PW6B95-D3(BJ)//ωB97X-D3(BJ) predicts that the gas-phase reaction SiCl(CH3)3 + B(OH)(OSiH3)2 → Si(CH3)3(OB(OSiH3)2) + HCl (second reactant: a molecular model of boron's hydroxyl; surface modeled: silica) (remark: not checked against measurements) has an activation enthalpy at 298 K relative to the separated reactants on the singlet surface of 121.1 kJ/mol.